First-principles data

A bismuth atom occupying an yttrium lattice site in cubic yttrium(III) oxide [Ia-3, no. 206] (charge -1, spin 1/2, on the Y site with 6 O at a mean 2.28 Å, about C3 symmetry) was studied in hybrid DFT (HSE06) (remark: this charge is never the stable one), where its net spin on all the Bi atoms equals 0.46 electrons, its net spin on all the O atoms equals 0.44 electrons and its net spin on all the Y atoms equals 0.10 electrons.